crystal & space group & theory & quasiparticle band narrowing at the Fermi energy (G₀W₀ on top of r²SCAN) [%] & G0W0 occupied bandwidth (r2SCAN starting point) [eV] & Fermi-level renormalisation factor Z from single-shot GW on r²SCAN \\
\hline
TlSe-type InGaSe2 & I4/mcm & G0W0@r2SCAN & -25 & 7.49 & 0.748 \\